compound	system	method	shortest central atom–ligand distance d(Nb–Cl) [angstrom]	longest Nb–Cl distance from the central atom to a ligand [angstrom]	niobium–nitrogen distance [angstrom]	min ∠Cl-Nb-Cl [degrees]	largest ∠Cl–Nb–Cl [degrees]	smallest chlorine–niobium–nitrogen angle [degrees]
gaseous NbCl5(py)⁺	doublet, cation of: pentachloro(pyridine)niobium	ωB97X-D3(BJ)	2.227	2.449	2.316	62	155	80